With hybrid DFT (HSE06), we obtain for hexagonal V4ZrS8 (P6_3/mmc) a calculated band gap of 1.07 eV.

With DFT (r2SCAN), we obtain for tetragonal AlFeRh2 (P4/mmm) a field gradient Vzz (Rh) of 0.05 ×10²¹ V/m², a field gradient's asymmetry (Rh) of 0.00, a field gradient Vzz (Fe) of -0.62 ×10²¹ V/m², a field gradient's asymmetry (Fe) of 0.00, a field gradient Vzz (Al) of -0.43 ×10²¹ V/m² and a field gradient's asymmetry (Al) of 0.00.

With DFT (r2SCAN), we obtain for LaAgSn2 (P4/nmm) a resistivity times mean free path along worst axis of 41.7 ×10⁻¹⁶ Ω m².

Calculations on monoclinic PtTl2Cs2O6 (C2/m) with r²SCAN + SOC yield a valence spin splitting of 0.00 meV, a valence spin splitting coefficient α of 0.00 eV Å, a conduction spin splitting of 0.00 meV and a conduction spin splitting coefficient α of 0.00 eV Å.

Calculations on orthorhombic CrVHf (Imma) with DFT (r2SCAN) yield an interband ε2 (0.5 eV) of 69, an interband ε2 (0.75 eV) of 37, an interband ε2 (1 eV) of 33, an interband ε2 (1.25 eV) of 39, an interband ε2 (1.5 eV) of 39 and an interband ε2 (2 eV) of 31.

Calculations on monoclinic YHo2K3O6 (C2/m) with DFT (r2SCAN) yield a distance to the next valence band of 0.00 eV.

With r²SCAN+rVV10, we obtain for Na2Mg2(C2O4)3·2H2O (P21/c) an electrons per atom (filled shells, H 1s) of 0.4, a band centre from the valence band top (filled shells, H 1s) of -7.00 eV, an electrons per atom (filled shells, C 2p) of 1.9, a band centre from the valence band top (filled shells, C 2p) of -6.10 eV, an electrons per atom (filled shells, O 2p) of 4.8 and a band centre from the valence band top (filled shells, O 2p) of -3.16 eV.

Calculations on tetragonal Bi2PtFeZr2 (I-42d) with DFT (r2SCAN) yield a volume of 21.4 Å³/atom.

With r²SCAN+rVV10, we obtain for rhombohedral Tl2Na3I5 (R-3m) a hole mass (in the ab plane) of 1.5 m_e and a hole mass (along c) of 0.44 m_e.

With r²SCAN+rVV10, we obtain for monoclinic Al2CaSr2As4 (C2/m) an energy of formation of -1.12 eV/atom.

With DFT (r2SCAN), we obtain for monoclinic Ga2BiBO6 (C2/c) a gap slope with pressure of -4.0 meV/GPa, a calculated gap slope with log volume of 0.49 eV, a calculated least direct gap slope with log volume of 0.15 eV and a hydrostatic bulk modulus of 120 GPa.

With DFT (r2SCAN), we obtain for CaCdF4 (P4/mmm) a distance to the next valence band of 0.33 eV.

With r²SCAN+rVV10, we obtain for trigonal Pu2H2I3Br (P3m1) an electron density of states mass of 9.6 m_e, an effective density of conduction states at 300 K of 7.4e+20 per cm³, a distance to the next conduction band of its spin of 0.01 eV, a hole density of states mass of 27 m_e, an effective density of valence states at 300 K of 3.5e+21 per cm³ and a distance to the next valence band of its spin of 0.01 eV.

With DFT (r2SCAN), we obtain for CuFe3Cr8S16 (R3m) an energy of formation of -0.93 eV/atom.

With DFT (r2SCAN), we obtain for tetragonal Ga5PdRu4 (P4/mmm) an interband ε2 (0.5 eV) of 50, an interband ε2 (0.75 eV) of 23, an interband ε2 (1 eV) of 18, an interband ε2 (1.25 eV) of 11, an interband ε2 (1.5 eV) of 8.2 and an interband ε2 (2 eV) of 9.0.

With DFT (r2SCAN), we obtain for η-Ni2Mo4C a plasma frequency of 3.53 eV, a rms Fermi velocity of 3.01 ×10⁵ m/s and a resistivity times mean free path of 12.9 ×10⁻¹⁶ Ω m².